Sn₇GeS₂Se₄Te₂ [I4mm] / PBEsol (remark: doubtful: the cell and its end members may not have kept one structure) / ΔE_mix vs. P4mm Sn₄SSe₂Te and P4mm Ge₄SSe₂Te: 11.90 meV/atom